First-principles data

1. clean C54-TiSi2(001), Cl atom (bonded to Ti of the surface; one of 2 alike) of reacted SOCl2 (split into S (on Si and Ti), O (on Si and Ti) and 2 × Cl (on Ti)), coverage 0.64 × 10¹⁴ cm⁻²: r2SCAN+rVV10 (remark: the thin slab distorts; the surface is metastable, as it has a lower form; other products may be lower) bond length Cl-Ti (to the surface) 2.26 Å, height above the adsorbate-free surface's top heavy atom 2.4 Å